When the (11-20) surface of AlB2-type vanadium diboride (film 9.0 angstroms in thickness) is calculated with MACE-MPA-0 (machine-learned potential), the surface energy is 3.39 J/m2.

When the (11-20) surface of Ga2NAs (R3m, rhombohedral) (film 3.6 angstroms in thickness) is calculated with PBEsol+D3, the electron affinity is 3.25 eV.